Simulation summary

Compound & Symmetry & Method & Result \\
\hline
La$_2$Be$_2$GeSi & P6$_3$mc & PBEsol, quasi-harmonic to first order & α$_L$ (directional mean, 300 K, PBEsol) 9.0 ppm/K; mean linear CTE (300–1000 K, PBEsol) 10.1 ppm/K; PBEsol Grüneisen parameter γ at 300 K 1.17; thermal pressure coefficient αK_T at 300 K (PBEsol) 2.17 MPa/K; a-axis thermal expansion coefficient at 300 K (PBEsol) 8 ppm/K; b-axis coefficient of thermal expansion α$_b$ at 300 K calculated with PBEsol 8 ppm/K \\
Co$_2$Pt$_8$Be$_7$Ga$_3$ & Pmmm & PBEsol, quasi-harmonic to first order & α$_L$ (directional mean, 300 K, PBEsol) 10.1 ppm/K; PBEsol Grüneisen parameter γ at 300 K 2.08; thermal pressure coefficient αK_T at 300 K (PBEsol) 6.45 MPa/K; a-axis thermal expansion coefficient at 300 K (PBEsol) 6.3 ppm/K; b-axis coefficient of thermal expansion α$_b$ at 300 K calculated with PBEsol 5.4 ppm/K; c-axis coefficient of thermal expansion α$_c$ at 300 K calculated with PBEsol 18.6 ppm/K \\